First-principles data

| formula | space group | theory | remark | result |
|---|---|---|---|---|
| Ta₃MoO₆ | R3 | DFT (PBE) | doubtful: it includes the strain energy of another functional's geometry | formation energy -1.95 eV/atom |
| cadmium metatantalate | C2/m | DFT (PBEsol) | - | volume 13.3 Å³/atom |
| orthorhombic MgGeN2 | Pna21 | DFT (PBE) | - | longest distance from Ge to its first shell of neighbours 1.893 Å |
| AsNbS₄ | I-4 | DFT (PBEsol) | - | formation energy -0.33 eV/atom |